[DD-RSH-CAM] cuprite (Cu2O), Cu-site Rh (Rh_Cu) (remark: this charge state isn't settled): distance from the Rh atom to its nearest neighbour, O (charge +2) = 2.02 Å, displacement of the Rh atom from the lattice site (charge +2) = 0.13 Å, distance from the Rh atom to its nearest neighbour, O (charge +1) = 1.99 Å, displacement of the Rh atom from the lattice site (charge +1) = 0.14 Å, distance from the Rh atom to its nearest neighbour, O (charge 0) = 1.99 Å, displacement of the Rh atom from the lattice site (charge 0) = 0.00 Å
[HSE] LiNbO3-type LiTaO3, Li-site Rh (Rh_Li): distance from the Rh atom to its nearest neighbour, O (charge +5) = 1.88 Å, displacement of the Rh atom from the lattice site (charge +5) = 0.28 Å, distance from the Rh atom to its nearest neighbour, O (charge +4) = 1.86 Å, displacement of the Rh atom from the lattice site (charge +4) = 0.28 Å, distance from the Rh atom to its nearest neighbour, O (charge +3) = 1.94 Å, displacement of the Rh atom from the lattice site (charge +3) = 0.28 Å